Simulation summary

Li1 O6 Rb1 Sb2 (P-1) by r2SCAN+rVV10 → bulk modulus B 83 GPa
LiBaF3 (Pm-3m) by r2SCAN0 → net spin moment 0.00 μB/atom
Rb2SrGe4 (R3m), temperature: 900, doping: 19 by scattering in proportion to the density of states in r2SCAN with spin-orbit coupling → Seebeck coefficient at 900 K and an electron concentration of 10¹⁹ cm⁻³ (scattering rate proportional to the DOS) -381 uV/K, Seebeck coefficient α at n$_{h}$ = 10¹⁹ cm⁻³ and T = 900 K with relaxation time τ ∝ 1/DOS 565 uV/K
F1 I1 O1 (P2$_{1}$2$_{1}$2$_{1}$) by diffusion Monte Carlo on cohesion (with LDA's fixed nodes) → diffusion Monte Carlo cohesive energy 2.22 eV/atom